1. mitrofanovite Pt3Te4, isolated Sn impurity: r2SCAN+rVV10 (remark: it replaces Te; with a chemical potential of -0.65 eV for the replaced atom) heat of solution from its element -0.42 eV
2. alpha-molybdenum disilicide, isolated Rh impurity: DFT-r2SCAN (remark: it replaces Mo; with a chemical potential of -1.41 eV for the replaced atom) heat of solution from its element -0.18 eV
3. orthorhombic niobium ruthenium phosphide (NbRuP) [Pnma, orthorhombic], isolated Ge impurity: DFT-r2SCAN (remark: it replaces P; with a chemical potential of -2.17 eV for the replaced atom) heat of solution from its element -0.80 eV
4. SrNiSn3 [I4mm], dilute S solute: DFT-r2SCAN (remark: it replaces Sn; with a chemical potential of -0.03 eV for the replaced atom) heat of solution from its element -1.26 eV
5. graphite (carbon) [P6_3/mmc, hexagonal], isolated Sb impurity: r2SCAN+rVV10 (remark: it replaces C) heat of solution from its element 8.42 eV, heat of solution at saturation 8.42 eV, change of volume 12.0 Å³ per solute atom, strongest binding with a neighbouring vacancy 8.82 eV
6. hexagonal molybdenum mononitride (MoN) [P6_3/mmc, hexagonal], isolated Si impurity: DFT-r2SCAN (remark: it replaces Mo; with a chemical potential of 0.0 eV for the replaced atom) heat of solution from its element 1.98 eV
7. Ti2GeSi [P21/m], dilute Ga solute: DFT-r2SCAN (remark: it replaces Ge; with a chemical potential of 0.0 eV for the replaced atom) heat of solution from its element 0.08 eV
8. NiBi [Cmcm], dilute Si solute: DFT-r2SCAN (remark: it replaces Bi; with a chemical potential of 0.0 eV for the replaced atom) heat of solution from its element -0.36 eV